{"compound": "B2 NiMn", "space_group": "Pm-3m", "experiment": "a = 2.97 Å (β, cubic, powder, precipitate isolated from aged Fe-Ni-Mn martensite, X-ray diffraction)", "method": "DFT (r2SCAN)", "lattice parameter a [Å]": 2.922, "calculated density [g cm⁻³]": 7.566, "average distance from each atom to its closest neighbor [Å]": 2.530, "avg. distance from Ni to its 8 NNs [Å]": 2.530}
{"compound": "(001) orthorhombic Pd₂Ge₃ surface", "space_group": "Pnma, no. 62", "system": "9.5 Å thick layer", "method": "r²SCAN+SOC", "remark": "doubtful: it includes the strain energy of another functional's geometry", "surface energy γ [J/m^2]": 1.13}
{"compound": "trigonal CoPtNi₂Si₅", "space_group": "P3m1, no. 156", "method": "MACE-MPA-0 (machine-learned potential)", "remark": "without LO-TO splitting", "highest optical phonon frequency at Γ [cm^-1]": 371}
{"compound": "monoclinic W₄Mo₃", "space_group": "C2/m, no. 12", "method": "MACE-MPA-0 (machine-learned potential)", "remark": "without LO-TO splitting", "highest optical phonon frequency at Γ [cm^-1]": 241}
{"compound": "MoRh3Al2", "space_group": "P4/mmm", "system": "(110) surface, 8.1 Å film", "method": "DFT (PBEsol)", "electronic density of states near the Fermi level (within about 0.2 eV) [states/eV per atom]": 0.625}
{"compound": "Hf2InN", "space_group": "P63/mmc", "system": "Nb substituting for Hf, 1 in 16", "method": "r²SCAN+SOC", "electronic density of states near the Fermi level (within about 0.4 eV) [states/eV per atom]": 0.337}
{"compound": "Rb2NaMnH6", "space_group": "P-3m1", "system": "(11-20) surface, 8.9 Å film", "method": "TASK", "remark": "doubtful", "workfunction [eV]": 1.25}
{"compound": "orthorhombic La₄GaSn₃", "space_group": "Pmm2, no. 25", "system": "Zn_{Ga}, 1 in every 4 substituted", "method": "hybrid DFT (HSE06)", "substitution energy E_sub [eV]": 0.81}
{"compound": "(112̄0) rhombohedral InBiTe₂ surface", "space_group": "R3m, no. 160", "system": "11.0 Å thick layer", "method": "HISS", "ionization energy [eV]": 4.71}
{"compound": "cubic CuNiP", "space_group": "F4̄3m, no. 216", "system": "Zn_{Ni}, 1 in every 8 substituted", "method": "DFT (r2SCAN)", "substitution energy E_sub [eV]": 0.57}
{"compound": "orthorhombic Sc₄InS₂", "space_group": "Cmcm, no. 63", "method": "DFT (PBEsol)", "remark": "doubtful: it relaxed to a cell whose proportions differ from the given one's by over 8%", "electronic density of states near the Fermi level (within about 0.4 eV) [states/eV per atom]": 0.634}
{"compound": "(001) tetragonal YAgS₂ surface", "space_group": "P4̄2₁m, no. 113", "system": "4.1 Å thick layer", "method": "optB86b-vdW", "CBM depth below vacuum [eV]": 3.74}